First-principles data

compound & space group & theory & ΔE$_{f}$ [eV atom⁻¹] \\
\hline
Sn$_{2}$Se$_{3}$S & C2 & r²SCAN & -0.40 \\
IrAgSrGe$_{2}$ & I$\bar{4}$m2 & r²SCAN & -0.39 \\
MgTiGa2 & P4/mmm & r²SCAN & -0.35 \\
NaOsF6 & R-3m & r²SCAN & -2.30 \\